Calculated properties

r2SCAN+rVV10 gives the band of the Si-Si stretch of SiH bonded to two Cl and Si (mixed with the motion of the slab's own bonds; symmetric Si-Cl stretch of Cl bonded to Si; one mode per cell) at the reacting site after the step SiH2Cl2(g) → SiHCl2* + H* (at two neighbouring top atoms (bare Si and bare Si)) on otherwise H-covered Si(111) (1.2 nm² cell) (remark: the product may have lower forms; less sure, as it couples to atoms that were held) a harmonic vibrational frequency of 432 cm-1 and a harmonic frequency with H replaced by D of 426 cm-1.